[r2SCAN+rVV10 with independent particles and HSE06's gap] NaCaBiSe3 [Cm, No. 8], gap: HSE06, wavelength: 1550, thickness: 500: high-frequency dielectric constant ε_∞ in the independent-particle approximation = 8.87
[r2SCAN with independent particles and r2SCAN's gap] perovskite strontium germanate: high-frequency dielectric constant ε_∞ in the independent-particle approximation = 4.26, variation of the optical absorption onset with polarisation = 0.00 eV
[r2SCAN with independent particles and HSE06's gap] NaPbSeBr [P4/nmm, No. 129], gap: HSE06, wavelength: 589, thickness: 500: high-frequency dielectric constant ε_∞ in the independent-particle approximation = 8.30
[r2SCAN with independent particles and r2SCAN's gap] Ca2ZnH6 [Fm-3m, No. 225]: high-frequency dielectric constant ε_∞ in the independent-particle approximation = 5.69, variation of the optical absorption onset with polarisation = 0.00 eV